Computed values

Within r2SCAN+rVV10, Mg2Zn3CdSe4Te2 (Cm) is found to have a ΔH_mix relative to MgZn2Se2Te (P3m1) and MgCd2Se2Te (P3m1) of 2.382 meV/atom.